First-principles data

| crystal | symmetry | case | theory | electron affinity (EA) [eV] |
|---|---|---|---|---|
| cadmium zinc sulfide CdZn$_3$S$_4$ | P3m1 | (11-20) face, 3.9 Å thick film | PBE+D3(BJ) | 2.99 |